DFT results

crystal; symmetry; system; functional; result
cubic CoTiLa2S6; Fm-3m; -; SevenNet-l3i5 (machine-learned potential); volume 19.8 Å³ per atom
VMoS4; -; sheet, uniaxial strain of +1% in the sheet plane, transverse to the shortest primitive vector; MACE-MPA-0 (machine-learned potential); "energy relative to the unstrained cell 1.018 meV/atom; uniaxial stress, positive in tension 1.109 N/m"